First-principles data

r²SCAN run on Zr3Rh2AuAl3 in P-62m, (10-10) surface, 12.5 Å film finished: surface energy = 2.12 J/m2
GGA-PBEsol run on B19 WIr in Pmma, (001) surface, 4.8 Å film finished: surface energy = 2.81 J/m2
r²SCAN run on HfCo4As2 in P42/mnm, (100) surface, 7.0 Å film (remark: doubtful) finished: surface energy = 1.63 J/m2
MACE-MPA-0 (machine-learned potential) run on GeSb2Se2Te2 in No. 166, (10-11) slab, 7.1-Å-thick slab finished: surface energy = 0.11 J/m2
PET-OMat-S (machine-learned potential) run on VGa3 in I4/mmm, (100) surface, 7.4 Å film finished: surface energy = 1.28 J/m2
HSEsol run on YIrZn in Cmcm, (100) surface, 6.2 Å film (remark: doubtful: it includes the strain energy of another functional's geometry) finished: surface energy = 1.57 J/m2
PBEsol+D3(BJ) run on CuGa2AsSe2 in No. 36, (010) slab, 10.3-Å-thick slab (remark: doubtful: it includes the strain energy of another functional's geometry) finished: surface energy = 0.68 J/m2
r2SCAN+SOC run on Pd2Ag5 in C2/c, (001) surface, 7.3 Å film (remark: doubtful: it includes the strain energy of another functional's geometry) finished: surface energy = 1.32 J/m2
optB88-vdW run on ScZr2In3 in No. 65, (100) slab, 13.2-Å-thick slab (remark: doubtful: it includes the strain energy of another functional's geometry) finished: surface energy = 1.27 J/m2
r²SCAN run on In2Ge in Fm-3m, (110) surface, 9.5 Å film finished: surface energy = 0.40 J/m2
PET-MAD-S 1.6 (machine-learned potential) run on HfPt8 in No. 139, (100) slab, 16.8-Å-thick slab finished: surface energy = 2.21 J/m2
HSE run on MnCo4Ni8 in C2/m, (100) surface, 3.9 Å film (remark: doubtful: it includes the strain energy of another functional's geometry) finished: surface energy = 1.97 J/m2
r²SCAN run on Ta3Mo in No. 139, (100) slab, 4.6-Å-thick slab finished: surface energy = 2.71 J/m2
WC run on SrLaZn2Si2 in No. 164, (11-20) slab, 6.3-Å-thick slab finished: surface energy = 1.39 J/m2
HISS run on dipalladium silicide in No. 225, (111) slab, 13.1-Å-thick slab (remark: doubtful: it includes the strain energy of another functional's geometry) finished: surface energy = 0.82 J/m2
MACE-MPA-0 (machine-learned potential) run on Ba2TbNbO6 in No. 87, (100) slab, 8.9-Å-thick slab finished: surface energy = 0.95 J/m2
DFT-LDA run on SrNbIr in No. 129, (100) slab, 9.1-Å-thick slab (remark: doubtful: it includes the strain energy of another functional's geometry) finished: surface energy = 1.71 J/m2
r²SCAN run on Zr2TiIr2In3 in No. 38, (010) slab, 12.9-Å-thick slab finished: surface energy = 1.80 J/m2
MACE-MPA-0 (machine-learned potential) run on UHg2 in No. 191, (11-20) slab, 12.7-Å-thick slab finished: surface energy = 0.72 J/m2
r2SCAN+D3(BJ)-ATM run on Rh6CuAl5 in No. 65, (010) slab, 18.8-Å-thick slab finished: surface energy = 2.53 J/m2
PBEsol+U run on H2MnOCl2 in Pnma, (100) surface, 13.3 Å film (remark: doubtful: it includes the strain energy of another functional's geometry) finished: surface energy = 0.30 J/m2
PET-OMAD-S (machine-learned potential) run on PbSnSe2 in No. 65, (100) slab, 10.6-Å-thick slab finished: surface energy = 0.48 J/m2
LDA (VWN) run on In2Al3P3Sb2 in R3m, (11-20) surface, 8.3 Å film (remark: doubtful: it includes the strain energy of another functional's geometry) finished: surface energy = 0.61 J/m2
GGA-PBEsol run on Mg5HfAg4 in No. 123, (110) slab, 8.9-Å-thick slab finished: surface energy = 1.10 J/m2
rev-vdW-DF2 run on ordered Ga0.2Al0.8N in No. 82, (100) slab, 13.9-Å-thick slab (remark: doubtful: it includes the strain energy of another functional's geometry) finished: surface energy = 4.24 J/m2
r²SCAN run on HfPdNiAl in P-6m2, (11-20) surface, 10.4 Å film finished: surface energy = 2.06 J/m2
SG4 run on Hf2NiGe2 in No. 12, (010) slab, 5.9-Å-thick slab (remark: doubtful: it includes the strain energy of another functional's geometry) finished: surface energy = 2.37 J/m2
r2SCAN+SOC run on TaIrSi in No. 62, (110) slab, 9.7-Å-thick slab finished: surface energy = 2.88 J/m2
MACE-MPA-0 (machine-learned potential) run on K3WS4 in No. 217, (001) slab, 19.0-Å-thick slab finished: surface energy = 0.21 J/m2
GGA-PBEsol run on Zr2WGe2 in P4/mbm, (100) surface, 13.6 Å film finished: surface energy = 2.44 J/m2
HSE run on Ga3P2As in No. 9, (010) slab, 17.5-Å-thick slab finished: surface energy = 0.77 J/m2
DFT-LDA run on Mo2Rh2Pt5 in No. 12, (001) slab, 15.6-Å-thick slab (remark: doubtful: it includes the strain energy of another functional's geometry) finished: surface energy = 3.54 J/m2